First-principles data

Task: estimate the r²SCAN result for GeN8Si5 (Pm, no. 6).
Answer: shortest Ge nearest-neighbour distance 1.798 Å and distance from germanium to the furthest atom in its first coordination sphere 1.830 Å

Q: What does GGA-PBEsol give for Hf2GeSiO8 (Pm)?
A: The shortest Ge nearest-neighbour distance is 1.885 Å and the distance from germanium to the furthest atom in its first coordination sphere is 1.965 Å.

Task: estimate the rev-vdW-DF2 result for GeO2Pb (Cm, no. 8).
Answer: shortest Ge nearest-neighbour distance 1.902 Å and distance from germanium to the furthest atom in its first coordination sphere 1.977 Å

Task: estimate the GGA-PBE result for GeSi3 (Cm, no. 8).
Answer: shortest Ge nearest-neighbour distance 2.390 Å and distance from germanium to the furthest atom in its first coordination sphere 2.489 Å

Q: What does GGA-PBE give for C5GeSi6 (Cm, no. 8)?
A: The shortest Ge nearest-neighbour distance is 2.241 Å and the distance from germanium to the furthest atom in its first coordination sphere is 2.270 Å.

Q: What does rev-vdW-DF2 give for GeO4Sn3 (Cm, no. 8) (remark: doubtful: the cell's symmetry or starting geometry may have kept it from a lower structure)?
A: The shortest Ge nearest-neighbour distance is 1.948 Å and the distance from germanium to the furthest atom in its first coordination sphere is 1.961 Å.

Task: estimate the GGA-PBEsol result for GeNi3Si3Ta (Pm, no. 6).
Answer: shortest Ge nearest-neighbour distance 2.443 Å and distance from germanium to the furthest atom in its first coordination sphere 2.901 Å

Q: What does GGA-PBEsol give for GeO4Sn (P21/c, no. 14)?
A: The shortest Ge nearest-neighbour distance is 1.861 Å and the distance from germanium to the furthest atom in its first coordination sphere is 1.977 Å.

Q: What does GGA-PBE give for GeO7SiY2 (Cm, no. 8)?
A: The shortest Ge nearest-neighbour distance is 1.754 Å and the distance from germanium to the furthest atom in its first coordination sphere is 1.766 Å.

Task: estimate the rev-vdW-DF2 result for Ge4SSe3 (Pm, no. 6).
Answer: shortest Ge nearest-neighbour distance 2.436 Å and distance from germanium to the furthest atom in its first coordination sphere 2.603 Å

Task: estimate the GGA-PBEsol result for GeSiN2O (Cm).
Answer: shortest Ge nearest-neighbour distance 1.766 Å and distance from germanium to the furthest atom in its first coordination sphere 1.844 Å

Task: estimate the GGA-PBE result for Ge2SSe3 (C2, no. 5).
Answer: shortest Ge nearest-neighbour distance 2.265 Å and distance from germanium to the furthest atom in its first coordination sphere 2.401 Å

Task: estimate the GGA-PBE result for Ge3Si7 (Cm).
Answer: shortest Ge nearest-neighbour distance 2.420 Å and distance from germanium to the furthest atom in its first coordination sphere 2.460 Å

Q: What does GGA-PBE give for Sn2SiGe7C10 (C2)?
A: The shortest Ge nearest-neighbour distance is 2.001 Å and the distance from germanium to the furthest atom in its first coordination sphere is 2.026 Å.

Task: estimate the r²SCAN result for CaGeH2O4 (I-42d, no. 122) (at 9 GPa) (remark: doubtful: two programs disagree under PBEsol).
Answer: shortest Ge nearest-neighbour distance 1.744 Å and distance from germanium to the furthest atom in its first coordination sphere 1.744 Å

Q: What does GGA-PBEsol give for GeMoSi (Pnma, no. 62) (ε_biax = +2.4% in the (001) plane) (remark: doubtful)?
A: The shortest Ge nearest-neighbour distance is 2.512 Å.

Task: estimate the GGA-PBE result for GeIr2Si (P21, no. 4).
Answer: shortest Ge nearest-neighbour distance 2.518 Å and distance from germanium to the furthest atom in its first coordination sphere 3.041 Å

Q: What does GGA-PBEsol give for WGeSi (Cm)?
A: The shortest Ge nearest-neighbour distance is 2.624 Å and the distance from germanium to the furthest atom in its first coordination sphere is 2.717 Å.

Q: What does r²SCAN give for Ge3SiSn2 (Cm, no. 8)?
A: The shortest Ge nearest-neighbour distance is 2.386 Å and the distance from germanium to the furthest atom in its first coordination sphere is 2.692 Å.

Q: What does LDA give for GeSi2Sn (Cm, no. 8)?
A: The shortest Ge nearest-neighbour distance is 2.414 Å and the distance from germanium to the furthest atom in its first coordination sphere is 2.612 Å.

Task: estimate the GGA-PBE result for cadmium germanium nitride (P3m1, no. 156) (ε_biax = +2% in the (0001) plane) (remark: doubtful).
Answer: shortest Ge nearest-neighbour distance 1.793 Å and distance from germanium to the furthest atom in its first coordination sphere 1.793 Å

Task: estimate the LDA result for Sn2HfGeSi2N8 (Pm).
Answer: shortest Ge nearest-neighbour distance 1.808 Å and distance from germanium to the furthest atom in its first coordination sphere 1.909 Å

Task: estimate the GGA-PBEsol result for GePd2Si (P21/m, no. 11).
Answer: shortest Ge nearest-neighbour distance 2.500 Å and distance from germanium to the furthest atom in its first coordination sphere 2.860 Å

Q: What does GGA-PBE give for SnGe3Si2N8 (Pm)?
A: The shortest Ge nearest-neighbour distance is 1.848 Å and the distance from germanium to the furthest atom in its first coordination sphere is 1.889 Å.